Simulation summary

r2SCAN and r2SCAN+rVV10 run on MgGeO3 (P2_1/m, #11) finished: max. polar LO freq. = 931 1/cm
r²SCAN run on Rh(SO4)F (P-1, #2) finished: max. polar LO freq. = 1171 1/cm
r2SCAN and r2SCAN+rVV10 run on HgCd2SeS2 (Cmc2_1, #36) finished: max. polar LO freq. = 289 1/cm
r2SCAN+U and HSE06 run on NiAu2InO6 (C2/c) finished: max. polar LO freq. = 767 1/cm